Calculated properties

scandium(III) telluride (Sc2Te3) in Immm
functional: r²SCAN+rVV10
EFG V_zz (Sc): 1.03 ×10²¹ V/m²
Sc quadrupolar asymmetry parameter η_Q: 0.31
Sc NQCC (absolute value): 5.48 MHz
Sc NQR frequency ν_NQR (highest line): 1.16 MHz

TlBa2TaO6 in I4/m
functional: DFT-r2SCAN
EFG V_zz (Ta): 0.30 ×10²¹ V/m²
Ta quadrupolar asymmetry parameter η_Q: 0.00
Ta NQCC (absolute value): 23.2 MHz
Ta NQR frequency ν_NQR (highest line): 4.97 MHz

Pd4Cu in I4/mmm
functional: DFT-r2SCAN
EFG V_zz (Cu): -0.40 ×10²¹ V/m²
Cu quadrupolar asymmetry parameter η_Q: 0.00
Cu NQCC (absolute value): 2.13 MHz
Cu NQR frequency ν_NQR (highest line): 1.07 MHz

TiP2S6 in P42/m
functional: DFT-r2SCAN
EFG V_zz (Ti): 4.54 ×10²¹ V/m²
Ti quadrupolar asymmetry parameter η_Q: 0.00
Ti NQCC (absolute value): 27.1 MHz
Ti NQR frequency ν_NQR (highest line): 5.81 MHz
EFG V_zz (P): 0.88 ×10²¹ V/m²
P quadrupolar asymmetry parameter η_Q: 0.44

Cu2BeGeSe4 in I-42m
functional: DFT-r2SCAN
EFG V_zz (Se): 30.9 ×10²¹ V/m²
Se quadrupolar asymmetry parameter η_Q: 0.40

La4AsP2S in Imma
functional: r²SCAN+rVV10
EFG V_zz (As): 0.98 ×10²¹ V/m²
As quadrupolar asymmetry parameter η_Q: 0.70
As NQCC (absolute value): 7.36 MHz
As NQR frequency ν_NQR (highest line): 3.97 MHz
EFG V_zz (S): 0.56 ×10²¹ V/m²
S quadrupolar asymmetry parameter η_Q: 0.77

CaCrP2O7 in P-1
functional: r²SCAN+U
EFG V_zz (Ca): 2.96 ×10²¹ V/m²
Ca quadrupolar asymmetry parameter η_Q: 0.14
Ca NQCC (absolute value): 2.92 MHz
Ca NQR frequency ν_NQR (highest line): 0.624 MHz
EFG V_zz (Cr): -4.18 ×10²¹ V/m²
Cr quadrupolar asymmetry parameter η_Q: 0.15

LaMg2Pd4Al in R-3m
functional: DFT-r2SCAN
EFG V_zz (La): -10.0 ×10²¹ V/m²
La quadrupolar asymmetry parameter η_Q: 0.00
La NQCC (absolute value): 49.9 MHz
La NQR frequency ν_NQR (highest line): 10.7 MHz
EFG V_zz (Mg): 1.14 ×10²¹ V/m²
Mg quadrupolar asymmetry parameter η_Q: 0.00

K4ZrO4 in P-1
functional: DFT-r2SCAN
EFG V_zz (Zr): -4.73 ×10²¹ V/m²
Zr quadrupolar asymmetry parameter η_Q: 0.52
Zr NQCC (absolute value): 20.1 MHz
Zr NQR frequency ν_NQR (highest line): 5.76 MHz

Zr3Ti3GeSi2 in P-62m
functional: DFT-r2SCAN
EFG V_zz (Si): 1.80 ×10²¹ V/m²
Si quadrupolar asymmetry parameter η_Q: 0.00

BaCa5 in Cmmm
functional: DFT-r2SCAN
EFG V_zz (Ba): 0.64 ×10²¹ V/m²
Ba quadrupolar asymmetry parameter η_Q: 0.70
Ba NQCC (absolute value): 3.64 MHz
Ba NQR frequency ν_NQR (highest line): 1.96 MHz

Sr2Pb2YCu3O8 in Pmna
functional: r²SCAN+U
EFG V_zz (Sr): 0.79 ×10²¹ V/m²
Sr quadrupolar asymmetry parameter η_Q: 0.05
Sr NQCC (absolute value): 5.81 MHz
Sr NQR frequency ν_NQR (highest line): 0.967 MHz
EFG V_zz (Pb): -53.1 ×10²¹ V/m²
Pb quadrupolar asymmetry parameter η_Q: 0.73

MgNi2Cu3 in P6/mmm
functional: DFT-r2SCAN
EFG V_zz (Mg): 2.09 ×10²¹ V/m²
Mg quadrupolar asymmetry parameter η_Q: 0.00
Mg NQCC (absolute value): 10.1 MHz
Mg NQR frequency ν_NQR (highest line): 3.02 MHz
EFG V_zz (Ni): -0.41 ×10²¹ V/m²
Ni quadrupolar asymmetry parameter η_Q: 0.00

Cs2BaThSe4 in P2/m
functional: r²SCAN+rVV10
EFG V_zz (Ba): 7.59 ×10²¹ V/m²
Ba quadrupolar asymmetry parameter η_Q: 0.80
Ba NQCC (absolute value): 43.3 MHz
Ba NQR frequency ν_NQR (highest line): 23.8 MHz
EFG V_zz (Th): 19.6 ×10²¹ V/m²
Th quadrupolar asymmetry parameter η_Q: 0.92

Lu2PoO2 in I4/mmm
functional: DFT-r2SCAN
EFG V_zz (Lu): 20.7 ×10²¹ V/m²
Lu quadrupolar asymmetry parameter η_Q: 0.00
Lu NQCC (absolute value): 1743 MHz
Lu NQR frequency ν_NQR (highest line): 374 MHz
EFG V_zz (Po): -6.33 ×10²¹ V/m²
Po quadrupolar asymmetry parameter η_Q: 0.00

AgCl2F2 in P4/mbm
functional: r²SCAN+rVV10
EFG V_zz (Ag): -4.73 ×10²¹ V/m²
Ag quadrupolar asymmetry parameter η_Q: 0.00
EFG V_zz (Cl): 55.0 ×10²¹ V/m²
Cl quadrupolar asymmetry parameter η_Q: 0.06
Cl NQCC (absolute value): 109 MHz
Cl NQR frequency ν_NQR (highest line): 54.4 MHz

Sr4Cu2Fe3O8Se2 in I4/mmm
functional: DFT-r2SCAN
EFG V_zz (Cu): 1.39 ×10²¹ V/m²
Cu quadrupolar asymmetry parameter η_Q: 0.00
Cu NQCC (absolute value): 7.39 MHz
Cu NQR frequency ν_NQR (highest line): 3.69 MHz
EFG V_zz (Se): -2.46 ×10²¹ V/m²
Se quadrupolar asymmetry parameter η_Q: 0.01

Y4MgFe in C2/m
functional: DFT-r2SCAN
EFG V_zz (Mg): -0.22 ×10²¹ V/m²
Mg quadrupolar asymmetry parameter η_Q: 0.52
Mg NQCC (absolute value): 1.06 MHz
Mg NQR frequency ν_NQR (highest line): 0.304 MHz
EFG V_zz (Fe): 1.75 ×10²¹ V/m²
Fe quadrupolar asymmetry parameter η_Q: 0.22

Ba3Sb2F in Cmcm
functional: r²SCAN+rVV10
EFG V_zz (F): -0.45 ×10²¹ V/m²
F quadrupolar asymmetry parameter η_Q: 0.43

β-sodium disulfide in P63/mmc
functional: DFT-r2SCAN
EFG V_zz (S): 28.6 ×10²¹ V/m²
S quadrupolar asymmetry parameter η_Q: 0.00
S NQCC (absolute value): 47.9 MHz
S NQR frequency ν_NQR (highest line): 24.0 MHz

Ti2Ru5AlB2 in P4/mbm
functional: DFT-r2SCAN
EFG V_zz (Ti): -1.73 ×10²¹ V/m²
Ti quadrupolar asymmetry parameter η_Q: 0.11
Ti NQCC (absolute value): 10.3 MHz
Ti NQR frequency ν_NQR (highest line): 2.21 MHz
EFG V_zz (Al): 0.65 ×10²¹ V/m²
Al quadrupolar asymmetry parameter η_Q: 0.00

NiAl2Se4 in R-3m
functional: r²SCAN+rVV10
EFG V_zz (Ni): 1.15 ×10²¹ V/m²
Ni quadrupolar asymmetry parameter η_Q: 0.10
Ni NQCC (absolute value): 4.52 MHz
Ni NQR frequency ν_NQR (highest line): 2.26 MHz
EFG V_zz (Al): -2.32 ×10²¹ V/m²
Al quadrupolar asymmetry parameter η_Q: 0.02

Sc2Zr4N3S3 in C2/c
functional: DFT-r2SCAN
EFG V_zz (Sc): 0.39 ×10²¹ V/m²
Sc quadrupolar asymmetry parameter η_Q: 0.41
Sc NQCC (absolute value): 2.07 MHz
Sc NQR frequency ν_NQR (highest line): 0.435 MHz

La6N2Se3S in C2/m
functional: DFT-r2SCAN
EFG V_zz (N): 0.23 ×10²¹ V/m²
N quadrupolar asymmetry parameter η_Q: 0.60
N NQCC (absolute value): 0.112 MHz
N NQR frequency ν_NQR (highest line): 0.101 MHz
EFG V_zz (S): -0.35 ×10²¹ V/m²
S quadrupolar asymmetry parameter η_Q: 0.54

BaIr4In6 in I-42m
functional: DFT-r2SCAN
EFG V_zz (Ba): 14.3 ×10²¹ V/m²
Ba quadrupolar asymmetry parameter η_Q: 0.00
Ba NQCC (absolute value): 81.7 MHz
Ba NQR frequency ν_NQR (highest line): 40.9 MHz

La6CoSn2S14 in P3
functional: DFT-r2SCAN
EFG V_zz (Co): 10.6 ×10²¹ V/m²
Co quadrupolar asymmetry parameter η_Q: 0.00
Co NQCC (absolute value): 107 MHz
Co NQR frequency ν_NQR (highest line): 23.0 MHz

Sr3Ga4Si2 in C2/m
functional: DFT-r2SCAN
EFG V_zz (Si): -1.23 ×10²¹ V/m²
Si quadrupolar asymmetry parameter η_Q: 0.66

Ru3P2 in P-3m1
functional: DFT-r2SCAN
EFG V_zz (P): 3.05 ×10²¹ V/m²
P quadrupolar asymmetry parameter η_Q: 0.00

Cu2AgAu in Cm
functional: DFT-r2SCAN
EFG V_zz (Ag): -1.85 ×10²¹ V/m²
Ag quadrupolar asymmetry parameter η_Q: 0.30

La21Mn8C12Bi7 in Fm-3m
functional: DFT-r2SCAN
EFG V_zz (Mn): 5.70 ×10²¹ V/m²
Mn quadrupolar asymmetry parameter η_Q: 0.00
Mn NQCC (absolute value): 45.5 MHz
Mn NQR frequency ν_NQR (highest line): 13.7 MHz
EFG V_zz (C): 1.14 ×10²¹ V/m²
C quadrupolar asymmetry parameter η_Q: 0.92

Ba4LaIr3O12 in C2/m
functional: DFT-r2SCAN
EFG V_zz (La): -6.70 ×10²¹ V/m²
La quadrupolar asymmetry parameter η_Q: 0.54
La NQCC (absolute value): 33.4 MHz
La NQR frequency ν_NQR (highest line): 6.93 MHz

SrZnAsCl in R-3m
functional: r²SCAN+rVV10
EFG V_zz (Sr): 1.10 ×10²¹ V/m²
Sr quadrupolar asymmetry parameter η_Q: 0.00
Sr NQCC (absolute value): 8.12 MHz
Sr NQR frequency ν_NQR (highest line): 1.35 MHz
EFG V_zz (Zn): 0.018 ×10²¹ V/m²
Zn quadrupolar asymmetry parameter η_Q: 0.00